Calculated properties

Crystal & Space group & Functional & Shear modulus μ [GPa] & Young's modulus [GPa] \\
\hline
B2 C1 S1 & I-42d & DFT (r2SCAN) & 224 & 502 \\
Cu16 O32 Tc1 Y7 & C2 & r2SCAN+U & 73 & 192 \\
Bi1 Lu2 O2 & P-3m1 & r2SCAN+rVV10 & 31 & 85 \\
Ba2B2O5 & P21 & DFT (r2SCAN) & 21 & 56 \\
As1 Nb4 Se1 & Pmma & r2SCAN+rVV10 & 63 & 156 \\
K2LiGdH6 & Fm-3m & r2SCAN+rVV10 & 14 & 35 \\
In1 Pt1 Zr1 & P-62c & DFT (r2SCAN) & 72 & 186 \\
Ho4HgS2 & Cmcm & DFT (r2SCAN) & 39 & 102 \\